{"compound": "La₈Co₂Ru", "space_group": "C2/m", "method": "r²SCAN", "Ru 4d electron count per atom (filled states)": 7.4, "mean energy of the filled ruthenium 4d states measured from the Fermi level [eV]": -2.30}
{"compound": "Cu7GaAl4", "space_group": "P-1", "method": "r²SCAN", "Cu 3d electron count per atom (filled states)": 9.7, "mean energy of the filled copper 3d states measured from the Fermi level [eV]": -3.86, "Ga 4s electron count per atom (filled states)": 1.2, "mean energy of the filled gallium 4s states measured from the Fermi level [eV]": -7.46, "Ga 4p electron count per atom (filled states)": 2.8, "mean energy of the filled gallium 4p states measured from the Fermi level [eV]": -4.29}
{"compound": "Ca₃Pd₅Al₆", "space_group": "Pmmn", "method": "r²SCAN", "Pd 4d electron count per atom (filled states)": 9.4, "mean energy of the filled palladium 4d states measured from the Fermi level [eV]": -3.61, "Al 3p electron count per atom (filled states)": 2.3, "mean energy of the filled aluminum 3p states measured from the Fermi level [eV]": -2.90}
{"compound": "La₂PtSi₃", "space_group": "P6/mmm", "method": "r²SCAN", "La 5d electron count per atom (filled states)": 2.1, "mean energy of the filled lanthanum 5d states measured from the Fermi level [eV]": -2.52, "La 4f electron count per atom (filled states)": 0.2, "mean energy of the filled lanthanum 4f states measured from the Fermi level [eV]": -2.00, "Pt 5d electron count per atom (filled states)": 8.9, "mean energy of the filled platinum 5d states measured from the Fermi level [eV]": -3.91}
{"compound": "Ni5AlB2", "space_group": "Immm", "method": "r²SCAN", "Ni 3d electron count per atom (filled states)": 8.8, "mean energy of the filled nickel 3d states measured from the Fermi level [eV]": -2.54, "Al 3p electron count per atom (filled states)": 2.3, "mean energy of the filled aluminum 3p states measured from the Fermi level [eV]": -4.20, "B 2p electron count per atom (filled states)": 2.7, "mean energy of the filled boron 2p states measured from the Fermi level [eV]": -4.82}
{"compound": "Ta₅Rh₄Ir", "space_group": "P4/mmm", "method": "r²SCAN", "Ta 5d electron count per atom (filled states)": 3.9, "mean energy of the filled tantalum 5d states measured from the Fermi level [eV]": -2.72, "Rh 4d electron count per atom (filled states)": 8.2, "mean energy of the filled rhodium 4d states measured from the Fermi level [eV]": -3.16, "Ir 5d electron count per atom (filled states)": 7.9, "mean energy of the filled iridium 5d states measured from the Fermi level [eV]": -3.51}
{"compound": "In₈GaSn₆", "space_group": "R3̄", "method": "r²SCAN", "Ga 4p electron count per atom (filled states)": 1.9, "mean energy of the filled gallium 4p states measured from the Fermi level [eV]": -4.68, "Sn 5s electron count per atom (filled states)": 1.6, "mean energy of the filled tin 5s states measured from the Fermi level [eV]": -6.55, "Sn 5p electron count per atom (filled states)": 2.3, "mean energy of the filled tin 5p states measured from the Fermi level [eV]": -3.01}
{"compound": "BaNbF₇", "space_group": "Pa3̄", "method": "r²SCAN", "Ba 5p electron count per atom (filled states)": 6.0, "VBM-referenced center of mass of the occupied Ba 5p partial DOS [eV]": -8.20, "Nb 4d electron count per atom (filled states)": 2.1, "VBM-referenced center of mass of the occupied Nb 4d partial DOS [eV]": -3.36, "F 2p electron count per atom (filled states)": 5.6, "VBM-referenced center of mass of the occupied F 2p partial DOS [eV]": -1.54}
{"compound": "ZnVO(SeO₃)₂", "space_group": "P2₁/c", "method": "r2SCAN+U", "Zn 3d electron count per atom (filled states)": 9.9, "VBM-referenced center of mass of the occupied Zn 3d partial DOS [eV]": -5.39, "V 3d electron count per atom (filled states)": 3.0, "VBM-referenced center of mass of the occupied V 3d partial DOS [eV]": -3.18, "Se 4p electron count per atom (filled states)": 2.0, "VBM-referenced center of mass of the occupied Se 4p partial DOS [eV]": -5.89}
{"compound": "CaAgSb₂", "space_group": "P4/nmm", "method": "r2SCAN+rVV10", "Ag 4d electron count per atom (filled states)": 9.8, "mean energy of the filled silver 4d states measured from the Fermi level [eV]": -4.88, "Sb 5s electron count per atom (filled states)": 1.8, "mean energy of the filled antimony 5s states measured from the Fermi level [eV]": -9.07, "Sb 5p electron count per atom (filled states)": 3.9, "mean energy of the filled antimony 5p states measured from the Fermi level [eV]": -2.44}
{"compound": "IrInGe", "space_group": "P4/nmm", "method": "r²SCAN", "Ge 4s electron count per atom (filled states)": 1.4, "mean energy of the filled germanium 4s states measured from the Fermi level [eV]": -9.26, "Ge 4p electron count per atom (filled states)": 2.5, "mean energy of the filled germanium 4p states measured from the Fermi level [eV]": -4.12}
{"compound": "V", "space_group": "Pmma", "method": "r²SCAN", "V 3d electron count per atom (filled states)": 4.0, "mean energy of the filled vanadium 3d states measured from the Fermi level [eV]": -1.47}
{"compound": "CsY(SeO₄)₂", "space_group": "P3̄", "method": "r²SCAN", "O 2p electron count per atom (filled states)": 4.9, "VBM-referenced center of mass of the occupied O 2p partial DOS [eV]": -1.81}
{"compound": "HfPtGe", "space_group": "Pnma", "method": "r²SCAN", "Hf 5d electron count per atom (filled states)": 3.1, "mean energy of the filled hafnium 5d states measured from the Fermi level [eV]": -3.01, "Pt 5d electron count per atom (filled states)": 8.9, "mean energy of the filled platinum 5d states measured from the Fermi level [eV]": -4.34, "Ge 4s electron count per atom (filled states)": 1.3, "mean energy of the filled germanium 4s states measured from the Fermi level [eV]": -10.11}
{"compound": "Y₂Zn₅Ga", "space_group": "Cmcm", "method": "r²SCAN", "Y 4d electron count per atom (filled states)": 2.5, "mean energy of the filled yttrium 4d states measured from the Fermi level [eV]": -2.00, "Zn 3d electron count per atom (filled states)": 9.9, "mean energy of the filled zinc 3d states measured from the Fermi level [eV]": -7.39, "Ga 4s electron count per atom (filled states)": 1.3, "mean energy of the filled gallium 4s states measured from the Fermi level [eV]": -6.45}
{"compound": "Ba₂ZnBi₆", "space_group": "C2/m", "method": "r2SCAN+rVV10", "Bi 6p electron count per atom (filled states)": 3.6, "mean energy of the filled bismuth 6p states measured from the Fermi level [eV]": -2.41}